Crystal	Space group	Functional	Density [g/cm3]	E_coh per atom [eV atom⁻¹]
CaSb2S4	R-3m	r2SCAN+rVV10	4.04	3.72